Simulation summary

At the transition-state theory on rev-vdW-DF2//r²SCAN+rVV10 level, bis(2,4-dimethylpentadienyl)ruthenium adsorbed on a full inhibitor layer of bis(dimethylamino)dimethylsilane (bound by SiMe2(NMe2)2 + H* → SiC4H12N* + C2H7N; 0.7 per nm²) on methylated a-SiO2 (SiOCH model) with 2.8 Si-CH3 and 1.4 OH per nm² (cell footprint 1.45 nm², gas pressure set to 10 Pa) (remark: not checked against measurements; one patch of a glass that a learned potential made; the slab may have a lower form; with estimated vibrations) shows a log10 θ_eq of the intact molecule at 250 °C, neglecting reactions of -9.6.
At the transition-state theory on rev-vdW-DF2//r²SCAN+rVV10 level, H2O adsorbed on a full inhibitor layer of HCOOH (bound by HCOOH → CHO2* + ½ H2; 7.6 per nm²) on bare Ru(0001) (1.57 nm² cell, gas at 10 Pa) (remark: r2SCAN+rVV10 missed its lab check on layers' densities and losses) shows a log10 θ_eq of the intact molecule at 250 °C, neglecting reactions of -5.5.
According to transition-state theory on rev-vdW-DF2//r²SCAN+rVV10, H2 adsorbed on amorphous Si3N4 with 4.3 NH2 and 4.3 NH per nm², carrying the product of N-H* + Mo(NMe2)4 → N-Mo(NMe2)3* + HNMe2 (cell footprint 1.16 nm², gas pressure set to 10 Pa) (remark: not checked against measurements; one patch of a glass that a learned potential made; the reference surface relaxed to a lower form; the slab has a lower form) has a log10 θ_eq of the intact molecule at 250 °C, neglecting reactions of -11.1.
At the transition-state theory on optB88-vdW//r²SCAN+rVV10 level, MoF6 adsorbed on a full inhibitor layer of acetylacetone (enol) (bound by Hacac → C5H7O2* + ½ H2; 2.7 per nm²), less one molecule per cell, on clean W(110) (cell footprint 1.48 nm², gas pressure set to 10 Pa) (remark: not checked against measurements; with estimated vibrations) shows a log10 θ_eq of the intact molecule at 400 °C, neglecting reactions of 0.0.
According to transition-state theory on optB88-vdW//r²SCAN+rVV10, tricarbonyl(trimethylenemethane)ruthenium adsorbed on F-terminated amorphous Al2O3 (7.2 F nm⁻²) (cell footprint 1.11 nm², gas pressure set to 10 Pa) (remark: not checked against measurements; one patch of a glass that a learned potential made; the slab has a lower form) has a log10 θ_eq of the intact molecule at 250 °C, neglecting reactions of -3.0.